DFT results

compound  space group  functional  remark  result
Ca3MgS4  Cmmm  r²SCAN  -  computed Eg 2.97 eV
Fe2Pd2Pt  I4/mmm  r²SCAN  -  computed Eg 0.00 eV
(CO2)(SO2F2)  No. 113  r2SCAN+rVV10  -  electron self-trapping energy 2.56 eV; electron polaron level depth (E_CBM − ε_pol) 5.32 eV
CsAgHfSe2S  No. 11  r2SCAN+rVV10  -  lowest E_f (antisite pair) 1.50 eV
KMgAs(1 0 0) slab  No. 129  r2SCAN+rVV10  about 0.4 eV less on a face of like energy  VBM depth below vacuum (semi-local functional) 3.80 eV; electron affinity at the semilocal level 1.73 eV
LaTi3Ta3N10  No. 38  r²SCAN  -  magnetic moment 0.00 μB per atom
Mg26O25  No. 47  PBEsol  -  magnetic moment 0.00 μB per atom
Rb5NaAl3O3(BO3)3  P-6  r²SCAN  -  magnetic moment 0.00 μB per atom